Simulation summary

At the LDA level, TiOHCl (#25) (remark: doubtful: it includes the strain energy of another functional's geometry) shows an E_form of -1.55 eV per atom. According to PBEsol, Ag₃LiS₂ (#72) has a directional harmonic mean hole mass ⟨1/m_h*⟩⁻¹ of 0.475 m₀. At the rev-vdW-DF2 level, AlB₂Sb₃ (#156) shows an electronic density of states near the Fermi level (within about 0.4 eV) of 0.353 states/eV per atom. According to PBE, Sr₂HfTiO₆ (#87) has a mean atomic volume of 13.1 Å3/atom. At the PBE level, Y₃InN₄ (#166) (+2.4% isotropic strain within the (0001) plane) shows a mean atomic volume of 14.8 Å3/atom. At the GW (G0W0@PBE) level, 1T-HfSe₂ (#164) shows a calculated energy band gap of 1.23 eV. Measurements on it find a band gap of 1.13 eV (n-type). At the PET-OMat-S (machine-learned potential) level, NaS (Fm-3m) (at 6 GPa) shows a H − H(P63/mmc) of 541.4 meV/atom. At the PBEsol level, Mo₃Cr₃Ga₂ (#155) shows an electronic density of states near the Fermi level (within about 0.2 eV) of 0.624 states/eV per atom.